Calculated properties

* GeSnV (space group P3212, #153): HSE magnetization M 0.33 μ_B/atom
* InS4Tl5 (space group C2/m, #12), atomically thin sheet, 2L: HSEsol computed band gap 1.09 eV